DFT results

Q: What does rev-vdW-DF2 give for the elementary step CCCH₂CH₂CH(O)CO* + * → CCCH₂CH₂CHO* + CO* on Ir(100) (remark: this method missed its lab check)?
A: The activation barrier relative to the adsorbed reactant is 0.58 eV.

Task: estimate the LAK on r2SCAN geometries result for an In atom (bonded to 6 O; to 5 O without the defect; 2.75 Å from the defect) at interstitial H (charge +1; as a hydroxyl; nearest metals Zn at 2.4 Å, In at 2.6 Å, Zn at 2.7 Å, In at 2.7 Å and In at 2.8 Å) in amorphous InZnO_x (In/Zn = 5/1) (remark: such values missed their lab check, which had only other elements; a learned potential made the glass).
Answer: C_Q (e²qQ/h) of ¹¹⁵In -238 MHz